Relaxed structures from a DFT study of N on Si's site at the intrinsic stacking fault on (111) in Si (Fd-3m)

They can include metastable forms and reference structures, such as a clean host or a free molecule. Learned potentials proposed many of the starting structures, and made any amorphous part.

A guest at one site (NSi191, net moment 0.9 μB), relaxed in r2SCAN:
192
Lattice="11.5496 -6.6682 0 0 13.3363 0 0 0 25.1894" pbc="T T T"
Si 9.649 -3.348 0.023
Si 5.755 3.321 0.024
Si 1.927 10.027 0.024
Si 5.784 -3.334 2.347
Si 0.008 0.003 2.342
Si 3.846 0.003 2.342
Si 7.705 -0.007 2.347
Si 1.927 3.326 2.342
Si 9.62 3.334 2.347
Si 0.006 6.673 2.347
Si 3.848 6.673 2.347
Si 7.699 6.661 2.347
Si 9.666 -3.357 2.401
Si 5.737 3.311 2.401
Si 1.927 10.047 2.401
Si 7.712 -4.451 3.135
Si 5.773 -1.11 3.129
Si 9.636 -1.118 3.135
Si 7.692 2.217 3.135
Si 1.927 5.552 3.129
Si 5.767 5.55 3.135
Si 9.63 5.558 3.129
Si 0.002 8.901 3.135
Si 3.851 8.901 3.135
Si 1.927 -1.043 3.211
Si 0.062 2.188 3.21
Si 3.792 2.188 3.211
Si 7.756 -4.462 5.486
Si 9.667 -1.151 5.486
Si 5.782 -1.115 5.486
Si 7.647 2.206 5.486
Si 5.736 5.517 5.486
Si 1.927 5.562 5.486
Si 9.622 5.553 5.486
Si 0.015 8.945 5.486
Si 3.838 8.945 5.486
Si 1.927 -0.81 5.592
Si 0.263 2.071 5.592
Si 3.59 2.071 5.592
Si 9.726 -5.566 6.266
Si 7.715 -2.231 6.261
Si 3.809 -2.133 6.266
N 1.927 1.111 6.27
Si 5.677 1.102 6.266
Si 9.626 1.111 6.262
Si 0.059 4.363 6.266
Si 3.794 4.363 6.266
Si 7.688 4.437 6.261
Si 1.927 7.794 6.261
Si 5.777 7.779 6.262
Si 0.044 11.204 6.266
Si 1.927 1.111 8.287
Si 3.857 -2.218 8.61
Si 7.708 -2.227 8.613
Si 5.775 1.104 8.61
Si 9.627 1.111 8.614
Si 0.009 4.447 8.61
Si 3.845 4.447 8.61
Si 7.695 4.441 8.613
Si 11.546 4.45 8.61
Si 1.927 7.787 8.613
Si 5.777 7.779 8.614
Si 9.629 7.772 8.61
Si 0.05 0.027 9.308
Si 3.804 0.027 9.308
Si 1.927 3.278 9.308
Si 5.78 -3.333 9.4
Si 9.634 -3.339 9.396
Si 7.702 -0.004 9.4
Si 5.769 3.329 9.396
Si 9.623 3.335 9.399
Si 0.005 6.67 9.399
Si 3.849 6.67 9.399
Si 7.701 6.664 9.399
Si 1.927 10.01 9.396
Si 0.031 0.016 11.713
Si 3.823 0.016 11.713
Si 1.927 3.3 11.713
Si 5.774 -3.333 11.772
Si 9.626 -3.334 11.769
Si 7.699 0 11.772
Si 5.778 3.334 11.769
Si 9.629 3.336 11.772
Si 0.003 6.664 11.772
Si 3.851 6.664 11.772
Si 7.705 6.669 11.772
Si 1.927 10.001 11.769
Si 9.644 -5.563 12.542
Si 3.848 -2.206 12.542
Si 5.76 1.105 12.542
Si 0.015 4.433 12.542
Si 3.839 4.433 12.542
Si 0.006 11.13 12.542
Si 7.701 -2.223 12.565
Si 1.927 1.111 12.567
Si 9.627 1.111 12.567
Si 7.702 4.445 12.565
Si 1.927 7.778 12.565
Si 5.777 7.779 12.567
Si 9.634 -5.561 14.925
Si 3.852 -2.215 14.925
Si 7.704 -2.224 14.94
Si 1.927 1.111 14.943
Si 5.77 1.107 14.925
Si 9.627 1.111 14.943
Si 0.009 4.44 14.925
Si 3.845 4.44 14.925
Si 7.7 4.444 14.94
Si 1.927 7.781 14.94
Si 5.777 7.779 14.943
Si 0.003 11.121 14.925
Si 5.774 -3.332 15.728
Si 9.632 -3.338 15.721
Si 0.002 -0.001 15.734
Si 3.852 -0.001 15.734
Si 7.698 0 15.728
Si 1.927 3.333 15.734
Si 5.772 3.33 15.721
Si 9.63 3.337 15.728
Si 0.004 6.663 15.728
Si 3.851 6.663 15.728
Si 7.706 6.668 15.728
Si 1.927 10.007 15.721
Si 5.775 -3.333 18.089
Si 9.629 -3.336 18.083
Si 0.001 -0.002 18.095
Si 3.854 -0.002 18.095
Si 7.7 0 18.089
Si 1.927 3.335 18.095
Si 5.776 3.332 18.083
Si 9.629 3.335 18.089
Si 0.003 6.665 18.089
Si 3.852 6.665 18.089
Si 7.705 6.668 18.089
Si 1.927 10.003 18.083
Si 7.703 -4.445 18.875
Si 1.927 -1.113 18.879
Si 5.779 -1.113 18.886
Si 9.626 -1.113 18.875
Si 0.002 2.222 18.879
Si 3.853 2.222 18.879
Si 7.702 2.224 18.875
Si 1.927 5.558 18.886
Si 5.778 5.555 18.875
Si 9.625 5.555 18.886
Si 0.004 8.89 18.875
Si 3.851 8.89 18.875
Si 7.703 -4.446 21.238
Si 1.927 -1.114 21.24
Si 9.627 -1.113 21.238
Si 0.001 2.223 21.24
Si 3.853 2.223 21.24
Si 7.701 2.222 21.238
Si 5.777 5.555 21.238
Si 0.003 8.891 21.238
Si 3.851 8.891 21.238
Si 5.782 -1.115 21.251
Si 1.927 5.561 21.251
Si 9.622 5.553 21.251
Si 9.626 -5.557 22.032
Si 3.852 -2.225 22.032
Si 7.71 -2.228 22.041
Si 1.927 1.11 22.023
Si 5.778 1.111 22.032
Si 9.627 1.11 22.025
Si 0.001 4.445 22.032
Si 3.853 4.445 22.032
Si 7.694 4.44 22.041
Si 1.927 7.788 22.041
Si 5.777 7.779 22.025
Si 0.003 11.112 22.032
Si 9.627 -5.559 24.394
Si 3.853 -2.223 24.394
Si 7.719 -2.233 24.408
Si 1.927 1.111 24.382
Si 5.777 1.109 24.393
Si 9.627 1.111 24.387
Si 0.003 4.445 24.394
Si 3.851 4.445 24.394
Si 7.685 4.435 24.408
Si 1.927 7.798 24.408
Si 5.777 7.779 24.387
Si 0.001 11.113 24.394
Si 5.782 -3.336 25.178
Si 0.004 0 25.173
Si 3.85 0 25.173
Si 7.705 -0.004 25.178
Si 1.927 3.331 25.173
Si 9.622 3.332 25.178
Si 0.004 6.672 25.178
Si 3.85 6.672 25.178
Si 7.699 6.664 25.178

A guest at one site (NSi191, net moment 1 μB), relaxed in r2SCAN:
192
Lattice="11.5496 -6.6682 0 0 13.3363 0 0 0 25.1894" pbc="T T T"
Si 9.687 -3.48 2.337
Si 5.752 -3.32 2.332
Si 3.691 0.021 2.337
Si 7.7 0.001 2.336
Si 1.863 3.188 2.337
Si 5.797 3.348 2.332
Si 9.721 3.462 2.337
Si 0 6.643 2.332
Si 3.85 6.669 2.336
Si 7.858 6.689 2.337
Si 1.829 10.131 2.337
N 0 0.001 2.902
Si 7.687 -4.437 3.114
Si 9.645 -1.196 3.106
Si 5.691 -1.085 3.106
Si 1.588 -0.916 3.143
Si 0 1.835 3.143
Si 3.863 2.231 3.114
Si 7.764 2.284 3.106
Si 1.905 5.472 3.106
Si 5.859 5.583 3.106
Si 9.961 5.752 3.143
Si 0 8.877 3.114
Si 3.786 8.952 3.106
Si 7.704 -4.447 5.473
Si 1.895 -1.093 5.48
Si 5.763 -1.105 5.462
Si 9.626 -1.123 5.462
Si 0 2.189 5.48
Si 3.845 2.221 5.473
Si 7.71 2.231 5.462
Si 1.924 5.545 5.462
Si 5.786 5.563 5.462
Si 9.655 5.575 5.48
Si 0 8.897 5.473
Si 3.84 8.899 5.462
Si 3.835 -2.213 6.238
Si 7.693 -2.221 6.247
Si 5.778 1.118 6.247
Si 9.628 1.106 6.247
Si 0 4.43 6.238
Si 3.857 4.447 6.247
Si 7.714 4.455 6.238
Si 1.922 7.775 6.247
Si 5.771 7.786 6.247
Si 9.623 -5.555 6.292
Si 1.926 1.113 6.292
Si 0 11.113 6.292
Si 9.62 -5.553 8.638
Si 3.84 -2.216 8.601
Si 7.695 -2.22 8.605
Si 1.929 1.115 8.638
Si 5.779 1.116 8.605
Si 9.625 1.107 8.605
Si 0 4.435 8.601
Si 3.855 4.448 8.605
Si 7.71 4.452 8.601
Si 1.924 7.776 8.605
Si 5.771 7.784 8.605
Si 0 11.109 8.638
Si 5.768 -3.329 9.392
Si 9.621 -3.328 9.405
Si 0 0.001 9.415
Si 3.856 0.002 9.405
Si 7.7 0.001 9.398
Si 1.929 3.34 9.405
Si 5.782 3.339 9.392
Si 9.622 3.329 9.405
Si 0 6.661 9.392
Si 3.85 6.669 9.398
Si 7.693 6.67 9.405
Si 1.927 9.997 9.405
Si 5.773 -3.332 11.769
Si 9.623 -3.33 11.778
Si 0 0.001 11.786
Si 3.853 0.001 11.778
Si 7.7 0.001 11.773
Si 1.926 3.338 11.778
Si 5.777 3.336 11.769
Si 9.622 3.332 11.778
Si 0 6.667 11.769
Si 3.85 6.669 11.773
Si 7.696 6.669 11.778
Si 1.927 10 11.778
Si 9.622 -5.554 12.571
Si 3.85 -2.222 12.569
Si 7.696 -2.221 12.568
Si 1.928 1.114 12.571
Si 5.777 1.115 12.568
Si 9.625 1.109 12.568
Si 0 4.447 12.569
Si 3.853 4.448 12.568
Si 7.699 4.446 12.569
Si 1.924 7.777 12.568
Si 5.772 7.783 12.568
Si 0 11.111 12.571
Si 9.622 -5.555 14.945
Si 3.849 -2.221 14.942
Si 7.697 -2.221 14.942
Si 1.927 1.114 14.945
Si 5.777 1.114 14.942
Si 9.625 1.109 14.942
Si 0 4.445 14.942
Si 3.853 4.448 14.942
Si 7.701 4.447 14.942
Si 1.924 7.777 14.942
Si 5.772 7.783 14.942
Si 0 11.112 14.945
Si 5.772 -3.331 15.732
Si 9.623 -3.331 15.732
Si 0 0.001 15.73
Si 3.853 0.002 15.732
Si 7.7 0.001 15.735
Si 1.927 3.337 15.732
Si 5.778 3.337 15.732
Si 9.624 3.332 15.732
Si 0 6.666 15.732
Si 3.85 6.669 15.735
Si 7.697 6.67 15.732
Si 1.926 10 15.732
Si 5.77 -3.33 18.087
Si 9.622 -3.33 18.088
Si 0 0.001 18.086
Si 3.854 0.002 18.088
Si 7.7 0.001 18.093
Si 1.928 3.338 18.088
Si 5.779 3.338 18.087
Si 9.623 3.331 18.088
Si 0 6.664 18.087
Si 3.85 6.669 18.093
Si 7.696 6.67 18.088
Si 1.926 9.999 18.088
Si 7.694 -4.441 18.867
Si 1.927 -1.112 18.865
Si 5.776 -1.11 18.881
Si 9.624 -1.109 18.881
Si 0 2.227 18.865
Si 3.855 2.227 18.867
Si 7.699 2.223 18.881
Si 1.925 5.559 18.881
Si 5.774 5.558 18.881
Si 9.622 5.556 18.865
Si 0 8.885 18.867
Si 3.85 8.891 18.881
Si 7.691 -4.44 21.222
Si 1.928 -1.112 21.22
Si 5.777 -1.111 21.241
Si 9.624 -1.108 21.241
Si 0 2.228 21.22
Si 3.858 2.229 21.222
Si 7.698 2.222 21.241
Si 1.925 5.56 21.241
Si 5.773 5.557 21.241
Si 9.621 5.556 21.22
Si 0 8.882 21.222
Si 3.851 8.891 21.241
Si 9.62 -5.553 21.985
Si 3.849 -2.221 22.022
Si 7.702 -2.224 22.029
Si 1.93 1.115 21.985
Si 5.772 1.111 22.029
Si 9.625 1.116 22.029
Si 0 4.445 22.022
Si 3.847 4.444 22.029
Si 7.701 4.447 22.022
Si 1.924 7.784 22.029
Si 5.778 7.779 22.029
Si 0 11.109 21.985
Si 9.615 -5.551 24.335
Si 1.934 1.118 24.335
Si 0 11.104 24.335
Si 3.842 -2.217 24.381
Si 7.704 -2.226 24.392
Si 5.769 1.111 24.392
Si 9.626 1.118 24.392
Si 0 4.437 24.381
Si 3.846 4.442 24.392
Si 7.708 4.451 24.381
Si 1.923 7.786 24.392
Si 5.781 7.779 24.392
Si 0 0.001 24.982
Si 9.63 -3.353 25.168
Si 5.768 -3.329 25.166
Si 3.83 0.006 25.169
Si 7.7 0.001 25.169
Si 1.919 3.315 25.168
Si 5.781 3.339 25.166
Si 9.639 3.35 25.168
Si 0 6.662 25.166
Si 3.85 6.669 25.169
Si 7.72 6.674 25.169
Si 1.91 10.018 25.168

A guest at one site (NSi191, net moment 1 μB), relaxed in r2SCAN:
192
Lattice="11.5496 -6.6682 0 0 13.3363 0 0 0 25.1894" pbc="T T T"
Si 9.64 3.351 0.001
Si 7.721 6.674 0.001
Si 0.141 0.082 0.341
N 0.465 0.269 2.146
Si 9.697 -3.477 2.321
Si 7.697 -0.065 2.336
Si 3.83 0.018 2.317
Si 11.532 -0.007 2.335
Si 1.929 3.309 2.317
Si 5.781 3.338 2.336
Si 9.59 3.297 2.348
Si 3.791 6.699 2.336
Si 7.65 6.658 2.348
Si 5.759 9.992 2.335
Si 1.836 10.138 2.321
Si 1.712 -0.845 2.928
Si 0.124 1.906 2.928
Si 9.647 -1.205 3.111
Si 5.739 -1.129 3.116
Si 3.863 2.231 3.108
Si 7.681 2.173 3.128
Si 11.534 2.228 3.115
Si 1.89 5.536 3.116
Si 5.721 5.568 3.128
Si 7.695 8.876 3.115
Si 3.779 8.958 3.111
Si 9.457 5.461 3.187
Si 11.545 -4.561 5.343
Si 1.822 12.28 5.343
Si 5.74 -1.125 5.467
Si 9.606 -1.141 5.461
Si 3.832 2.214 5.468
Si 7.677 2.197 5.481
Si 11.528 2.218 5.47
Si 1.894 5.535 5.467
Si 9.572 5.527 5.505
Si 5.741 5.551 5.481
Si 3.814 8.892 5.461
Si 7.684 8.876 5.47
Si 11.525 -2.305 6.177
Si 11.522 4.446 6.243
Si 9.611 7.757 6.243
Si 3.765 11.135 6.177
Si 7.671 -2.237 6.253
Si 1.907 1.102 6.261
Si 5.749 1.094 6.263
Si 9.61 1.088 6.251
Si 3.821 4.433 6.263
Si 7.65 4.418 6.276
Si 1.897 7.764 6.253
Si 5.747 7.78 6.251
Si 11.527 -2.27 8.561
Si 7.676 -2.233 8.609
Si 1.905 1.101 8.617
Si 5.752 1.098 8.619
Si 9.608 1.095 8.608
Si 3.826 4.434 8.619
Si 7.668 4.428 8.629
Si 11.532 4.44 8.604
Si 1.903 7.765 8.609
Si 5.751 7.775 8.608
Si 9.61 7.768 8.604
Si 3.797 11.12 8.561
Si 9.603 -3.349 9.397
Si 3.826 -0.014 9.404
Si 7.681 -0.011 9.404
Si 11.531 -0.037 9.374
Si 1.9 3.322 9.404
Si 5.746 3.319 9.418
Si 9.608 3.322 9.397
Si 3.83 6.659 9.404
Si 7.68 6.661 9.397
Si 11.531 6.658 9.405
Si 1.9 9.992 9.397
Si 5.732 10.006 9.374
Si 9.613 -3.34 11.776
Si 3.836 -0.01 11.782
Si 7.688 -0.005 11.781
Si 11.538 -0.017 11.761
Si 1.908 3.329 11.782
Si 5.758 3.326 11.791
Si 9.614 3.328 11.776
Si 3.839 6.663 11.781
Si 7.688 6.664 11.776
Si 11.537 6.662 11.781
Si 1.913 9.997 11.776
Si 5.753 10.003 11.761
Si 7.684 -2.231 12.567
Si 11.536 -2.229 12.582
Si 1.914 1.106 12.577
Si 5.762 1.102 12.579
Si 9.619 1.103 12.568
Si 3.834 4.44 12.579
Si 7.689 4.44 12.575
Si 11.539 4.439 12.574
Si 1.909 7.772 12.567
Si 5.764 7.78 12.568
Si 9.613 7.775 12.574
Si 3.837 11.106 12.582
Si 7.696 -2.226 14.948
Si 9.624 1.112 14.949
Si 1.919 7.779 14.948
Si 5.774 7.78 14.949
Si 9.623 -5.556 14.951
Si 11.545 -2.218 14.962
Si 1.922 1.111 14.954
Si 5.77 1.108 14.955
Si 3.844 4.445 14.955
Si 7.698 4.446 14.955
Si 11.548 4.445 14.951
Si 3.85 11.109 14.962
Si 9.621 -3.334 15.747
Si 3.846 -0.002 15.75
Si 7.7 -0.001 15.74
Si 1.92 3.333 15.75
Si 5.771 3.333 15.745
Si 9.626 3.335 15.746
Si 3.848 6.67 15.74
Si 7.7 6.67 15.746
Si 11.547 6.668 15.745
Si 1.922 10.001 15.747
Si 11.547 0.008 15.756
Si 5.78 9.998 15.756
Si 5.794 -3.339 18.12
Si 9.631 -3.331 18.108
Si 0.004 0.004 18.104
Si 3.852 0.002 18.11
Si 7.706 0.004 18.099
Si 1.926 3.336 18.11
Si 5.777 3.337 18.104
Si 9.633 3.343 18.108
Si 0.005 6.688 18.12
Si 3.855 6.673 18.099
Si 7.711 6.673 18.108
Si 1.93 10.007 18.108
Si 7.724 -4.451 18.924
Si 1.925 -1.108 18.899
Si 5.783 -1.109 18.888
Si 9.631 -1.105 18.891
Si 0.002 2.223 18.899
Si 3.852 2.225 18.898
Si 7.708 2.228 18.885
Si 1.93 5.564 18.888
Si 5.783 5.562 18.885
Si 9.635 5.564 18.903
Si 0.006 8.916 18.924
Si 3.858 8.895 18.891
Si 5.789 -1.107 21.246
Si 9.638 -1.1 21.249
Si 7.715 2.233 21.242
Si 1.934 5.568 21.246
Si 5.791 5.567 21.242
Si 3.865 8.899 21.249
Si 7.746 -4.456 21.299
Si 1.931 -1.101 21.262
Si 0.011 2.224 21.262
Si 3.859 2.229 21.26
Si 9.644 5.569 21.27
Si 0.013 8.938 21.299
Si 3.861 -2.214 22.033
Si 7.715 -2.217 22.036
Si 5.794 1.119 22.026
Si 9.639 1.125 22.038
Si 0.012 4.453 22.033
Si 3.865 4.46 22.026
Si 7.714 4.455 22.036
Si 1.937 7.792 22.036
Si 5.792 7.786 22.038
Si 9.682 -5.576 22.128
Si 1.93 1.116 22.051
Si 0.011 11.175 22.128
Si 3.858 -2.208 24.389
Si 7.711 -2.213 24.389
Si 1.949 1.126 24.415
Si 5.808 1.124 24.379
Si 9.645 1.127 24.393
Si 0.016 4.447 24.389
Si 3.877 4.469 24.379
Si 7.718 4.457 24.393
Si 1.938 7.786 24.389
Si 5.798 7.791 24.393
Si 9.718 -5.585 24.532
Si 0.022 11.21 24.532
Si 5.782 -3.322 25.17
Si 9.633 -3.329 25.171
Si 3.886 0.022 25.158
Si 7.722 0.006 25.174
Si 5.792 3.345 25.169
Si 1.961 3.356 25.158
Si 0.013 6.67 25.17
Si 3.865 6.685 25.174
Si 1.932 10.008 25.171

A guest at one site (NSi191, net moment 0.9 μB), relaxed in r2SCAN:
192
Lattice="11.5496 -6.6682 0 0 13.3363 0 0 0 25.1894" pbc="T T T"
Si 0 13.335 0.317
Si 9.667 -3.426 2.333
Si 3.75 0.007 2.333
Si 7.7 -0.001 2.34
Si 1.882 3.242 2.333
Si 5.788 3.34 2.336
Si 9.681 3.415 2.333
Si 0 6.651 2.336
Si 3.85 6.667 2.34
Si 7.799 6.675 2.333
Si 5.761 10.009 2.336
Si 1.868 10.083 2.333
N 0 13.335 2.332
Si 0 1.92 3.009
Si 9.885 5.706 3.009
Si 1.664 12.374 3.009
Si 9.639 -1.168 3.114
Si 5.72 -1.097 3.114
Si 3.855 2.224 3.112
Si 7.74 2.261 3.114
Si 1.911 5.5 3.114
Si 5.829 5.571 3.114
Si 0 8.884 3.112
Si 3.809 8.929 3.114
Si 7.695 8.892 3.112
Si 0 2.152 5.39
Si 9.684 5.59 5.39
Si 1.865 12.258 5.39
Si 5.765 -1.108 5.465
Si 9.625 -1.124 5.465
Si 3.846 2.219 5.469
Si 7.709 2.228 5.465
Si 1.924 5.544 5.465
Si 5.785 5.56 5.465
Si 0 8.894 5.469
Si 3.84 8.896 5.465
Si 7.703 8.887 5.469
Si 0 4.399 6.2
Si 7.739 4.467 6.2
Si 3.811 11.135 6.2
Si 7.693 -2.225 6.251
Si 1.919 1.106 6.257
Si 5.777 1.117 6.251
Si 9.629 1.105 6.251
Si 3.857 4.443 6.251
Si 1.92 7.773 6.251
Si 5.772 7.785 6.251
Si 9.631 7.774 6.257
Si 0 11.119 6.257
Si 9.627 -5.559 8.614
Si 3.828 -2.211 8.576
Si 7.695 -2.224 8.608
Si 1.923 1.109 8.614
Si 5.777 1.114 8.608
Si 9.627 1.106 8.608
Si 0 4.419 8.576
Si 3.854 4.445 8.608
Si 7.722 4.457 8.576
Si 1.923 7.774 8.608
Si 5.772 7.782 8.608
Si 0 11.115 8.614
Si 5.759 -3.326 9.383
Si 9.623 -3.337 9.399
Si 0 -0.001 9.409
Si 3.849 0.001 9.399
Si 7.7 -0.001 9.401
Si 1.926 3.331 9.399
Si 5.791 3.342 9.383
Si 9.627 3.332 9.399
Si 0 6.648 9.383
Si 3.85 6.667 9.401
Si 7.7 6.669 9.399
Si 1.923 10 9.399
Si 5.769 -3.332 11.767
Si 9.626 -3.335 11.777
Si 0 -0.001 11.784
Si 3.85 -0.002 11.777
Si 7.7 -0.001 11.778
Si 1.924 3.334 11.777
Si 5.781 3.337 11.767
Si 9.624 3.334 11.777
Si 0 6.66 11.767
Si 3.85 6.667 11.778
Si 7.7 6.666 11.777
Si 1.926 10.002 11.777
Si 9.623 -5.557 12.574
Si 3.85 -2.224 12.579
Si 7.697 -2.226 12.57
Si 1.926 1.111 12.574
Si 5.775 1.114 12.57
Si 9.628 1.109 12.57
Si 0 4.444 12.579
Si 3.853 4.443 12.57
Si 7.7 4.445 12.579
Si 1.922 7.777 12.57
Si 5.775 7.782 12.57
Si 0 11.111 12.574
Si 7.7 -2.225 14.949
Si 5.774 1.111 14.949
Si 9.626 1.111 14.949
Si 3.85 4.443 14.949
Si 1.924 7.779 14.949
Si 5.776 7.779 14.949
Si 9.624 -5.558 14.952
Si 3.852 -2.225 14.959
Si 1.925 1.111 14.952
Si 0 4.447 14.959
Si 7.697 4.443 14.959
Si 0 11.112 14.952
Si 9.624 -3.336 15.747
Si 0 -0.001 15.743
Si 3.85 0 15.747
Si 7.7 -0.001 15.74
Si 1.925 3.332 15.747
Si 9.625 3.333 15.747
Si 3.85 6.667 15.74
Si 7.7 6.668 15.747
Si 1.924 10.001 15.747
Si 5.779 -3.338 15.752
Si 5.77 3.33 15.752
Si 0 6.673 15.752
Si 5.784 -3.341 18.115
Si 9.626 -3.337 18.108
Si 0 -0.001 18.103
Si 3.848 -0.002 18.108
Si 7.7 -0.001 18.1
Si 1.923 3.332 18.108
Si 5.765 3.327 18.115
Si 9.625 3.335 18.108
Si 0 6.678 18.115
Si 3.85 6.667 18.1
Si 7.702 6.666 18.108
Si 1.924 10.003 18.108
Si 7.712 -4.454 18.915
Si 1.922 -1.111 18.898
Si 5.776 -1.114 18.89
Si 9.625 -1.111 18.89
Si 0 2.218 18.898
Si 3.838 2.214 18.915
Si 7.698 2.221 18.89
Si 1.925 5.557 18.89
Si 5.774 5.555 18.89
Si 9.628 5.558 18.898
Si 0 8.904 18.915
Si 3.851 8.889 18.89
Si 5.776 -1.115 21.249
Si 9.626 -1.111 21.249
Si 7.697 2.222 21.249
Si 1.923 5.558 21.249
Si 5.774 5.553 21.249
Si 3.852 8.89 21.249
Si 7.722 -4.46 21.286
Si 1.92 -1.11 21.261
Si 0 2.216 21.261
Si 3.827 2.208 21.286
Si 9.63 5.558 21.261
Si 0 8.916 21.286
Si 3.848 -2.223 22.035
Si 7.703 -2.225 22.037
Si 5.773 1.108 22.037
Si 9.624 1.113 22.037
Si 0 4.443 22.035
Si 3.847 4.443 22.037
Si 7.701 4.445 22.035
Si 1.926 7.781 22.037
Si 5.777 7.776 22.037
Si 9.658 -5.577 22.097
Si 1.892 1.091 22.097
Si 0 11.151 22.096
Si 7.697 -2.224 24.393
Si 5.776 1.112 24.393
Si 9.626 1.107 24.393
Si 0 4.435 24.392
Si 3.852 4.444 24.393
Si 7.708 4.448 24.392
Si 1.924 7.776 24.393
Si 5.773 7.78 24.393
Si 3.842 11.117 24.392
Si 1.875 1.081 24.485
Si 9.674 7.749 24.485
Si 0 11.169 24.484
Si 9.62 -3.341 25.176
Si 3.847 0.006 25.176
Si 7.7 -0.001 25.177
Si 1.93 3.327 25.176
Si 5.781 3.336 25.171
Si 9.632 3.331 25.176
Si 0 6.659 25.171
Si 3.85 6.667 25.177
Si 7.702 6.674 25.176
Si 1.918 9.999 25.176
Si 5.768 10.005 25.171
